{"formula": "monoclinic HfO2", "case": "Ta on the Hf site adjacent to In on the Hf site (TaHf–InHf), charge 0, atom: O with 1 Ta at 1.93 Å, 1 Hf at 2.08 Å and 1 In at 2.29 Å, 1.9 Å from the defect", "xc": "DFT-r2SCAN", "net Bader charge on O in the ground state [e]": -1.24, "O Bader charge variation ΔQ with respect to the perfect lattice [e]": 0.05}
{"formula": "cubic Y2O3", "case": "Ge on the Y site adjacent to Ge on the Y site (GeY–GeY), charge -2, on the Y site with 6 O at 2.25 to 2.33 Å and the Y site with 6 O at 2.28 Å", "xc": "DFT-r2SCAN", "O Bader charge (one atom, 3.2 Å from the defect center) [e]": -1.43, "O Bader charge (one atom, 3.4 Å from the defect center) [e]": -1.43, "O Bader charge (one atom, 3.7 Å from the defect center) [e]": -1.43, "average partial charge from Bader analysis of 2 oxygen atoms 3.8 Å away from the defect center [e]": -1.42, "Y Bader charge (one atom, 4.3 Å from the defect center) [e]": 2.20, "O Bader charge (one atom, 4.3 Å from the defect center) [e]": -1.43}
{"formula": "OH-terminated m-ZrO2(-111) (4.5 bridging OH nm⁻²)", "case": "surface O atom (bonded to Zr, and to Zr of the adsorbate; accepting an H bond from O; 0.5 Å above the adsorbate-free surface's top heavy atom) beside the adsorbed product of the step O-H* + O-Zr(C5H5)(NMe2)2* → (O)2Zr(C5H5)(NMe2)* + HNMe2 (earlier: ZrCp(NMe2)3 binds at O-H and loses NMe2 as HNMe2), coverage 0.75 per nm²", "xc": "r2SCAN on r2SCAN+rVV10 geometries", "remark": "the product may have lower forms", "O Bader charge (ground state) [e]": -1.25, "Bader charge on O in the core-hole state, including the charge of the hole [e]": -0.77}
{"formula": "clean β-Ga2O3(010) surface", "case": "O atom (bonded to Mo) of intact adsorbed MoO2Cl2, coverage 0.73 per nm²", "xc": "r2SCAN on r2SCAN+rVV10 geometries", "remark": "the surface is metastable, as it has a lower form; at best metastable, as a reacted form is lower", "O Bader charge (ground state) [e]": -0.72}
{"formula": "α-cristobalite SiO2(101) with 4.9 single silanols per nm²", "case": "surface O atom (bonded to Si, and to W of the adsorbate; level with the adsorbate-free surface's top heavy atom) beside the adsorbed product of the step O-WF5* + N2H4 → O-WF4(NHNH2)* + HF (earlier: WF6 binds at O-H and loses F as HF), coverage 0.61 per nm²", "xc": "r2SCAN on r2SCAN+rVV10 geometries", "remark": "the product may have lower forms", "O Bader charge (ground state) [e]": -1.34, "Bader charge on O in the core-hole state, including the charge of the hole [e]": -0.81}
{"formula": "a-InGaZnO4 (6.9 OH/nm²)", "case": "surface O atom (bonded to Ga and In, and to Zr of the adsorbate; 0.4 Å below the adsorbate-free surface's top heavy atom) beside the adsorbed product of the step O-Zr(C5H5)(NMe2)2* + H2O → O-Zr(C5H5)(NMe2)(OH)* + HNMe2 (earlier: ZrCp(NMe2)3 binds at O-H and loses NMe2 as HNMe2), coverage 0.86 per nm²", "xc": "r2SCAN on r2SCAN+rVV10 geometries", "remark": "one small patch, and a learned potential made the glass; the surface is metastable, as it has a lower form; the product may have lower forms", "O Bader charge (ground state) [e]": -1.28, "Bader charge on O in the core-hole state, including the charge of the hole [e]": -0.79}
{"formula": "hydroxylated hexagonal La2O3(0001), with 10.0 OH per nm²", "case": "surface O atom (bonded to 2 La, and to Hf of the adsorbate; accepting an H bond from O; 0.1 Å above the adsorbate-free surface's top heavy atom) beside the adsorbed product of the step O-H* + O-Hf(C5H5)(NMe2)2* → (O)2Hf(C5H5)(NMe2)* + HNMe2 (earlier: HfCp(NMe2)3 binds at O-H and loses NMe2 as HNMe2), coverage 0.83 per nm²", "xc": "r2SCAN on r2SCAN+rVV10 geometries", "remark": "one of several forms of this termination; the surface is metastable, as it has a lower form; the product may have lower forms; a little less sure, as it converged slowly", "Bader charge on O in the core-hole state, including the charge of the hole [e]": -0.78}
{"formula": "amorphous HfO2 layer between (001)-oriented Ti3AlC electrodes", "case": "O atom (bonded to 4 Hf at 2.09 to 2.49 Å; 3.9 Å from the defect's centre; 4.2 Å into the amorphous HfO2 from the electrode's outer plane) at interstitial O (1.2 Å outside the electrode's outer plane) in a stack", "xc": "DFT-r2SCAN", "remark": "one small model of the interface; includes a wider rearrangement of the stack; the stack's own moments are left out", "O Bader charge (ground state) [e]": -1.38, "occupancy gain of the atom carrying the core hole (states within about ±1 eV of E_F)": 0.00}
{"formula": "ordered Hf0.5Zr0.5O2", "sg": "No. 7", "case": "Sc on the Hf site adjacent to C on the O site (ScHf–CO), polar orthorhombic phase, Hf and Zr in alternate (001) planes, charge -1, on the O site with 2 Hf at 2.04 to 2.13 Å and 1 Zr at 2.17 Å", "xc": "DFT-r2SCAN", "O Bader charge (one atom, 4.1 Å from the defect center) [e]": -1.33, "Hf Bader charge (one atom, 4.8 Å from the defect center) [e]": 2.65, "O Bader charge (one atom, 5.1 Å from the defect center) [e]": -1.32}
{"formula": "a-Ta2O5 (4.7 OH/nm²)", "case": "surface O atom (bonded to 2 Ta, and to Hf of the adsorbate; 1.9 Å below the adsorbate-free surface's top heavy atom) beside reacted Hf(NMe2)4 (turned into C8H26HfN4 (with H2 from the slab, on O)), coverage 0.79 per nm²", "xc": "r2SCAN on r2SCAN+rVV10 geometries", "remark": "one small patch, and a learned potential made the glass; the surface is metastable, as it has a lower form; other products may be lower", "O Bader charge (ground state) [e]": -1.28, "Bader charge on O in the core-hole state, including the charge of the hole [e]": -0.79}
{"formula": "OH–Si(111) with 100% coverage of the atop sites", "case": "O atom (in Cl2MoO2; bonded to Mo; accepting an H bond from O) of reacted MoO2Cl2 (split into Cl2MoO (on O) and O (on Si)), coverage 0.87 per nm²", "xc": "r2SCAN on r2SCAN+rVV10 geometries", "remark": "an idealized termination; other products may be lower; less sure, as electrons probably drifted into a level that the hole pulls down", "Bader charge on O in the core-hole state, including the charge of the hole [e]": -0.56, "ΔN_Bader of the adsorbate (core-hole state minus ground state, overestimates charge transfer)": 0.31}
{"formula": "alpha-Al2O3", "sg": "R-3c", "case": "Ge on Al's site next to Y on Al's site, charge +1, atom: O with 2 Al at 1.86 to 1.91 Å, 1 Ge at 1.94 Å and 1 Y at 2.35 Å, 1.9 Å from the defect", "xc": "DFT-r2SCAN", "net Bader charge on O in the ground state [e]": -1.52, "O Bader charge variation ΔQ with respect to the perfect lattice [e]": 0.16}